Computed values

beta-GaInO<sub>3</sub> was studied in GGA-PBEsol, where its electron effective mass equals 0.21 m_e.
Within GGA-PBE, HfZrTi2O8 (C2/m) (-0.5% biaxial strain in the (100) plane) (remark: doubtful) is found to have an electron effective mass of 0.93 m_e.